Computed values

* NHN adsorbate on Pt(111): rev-vdW-DF2 shortest N–Pt bond length between adsorbate and surface 1.97 angstrom, adsorbate N–N bond length 1.24 angstrom, N–H bond distance in the adsorbate 1.03 angstrom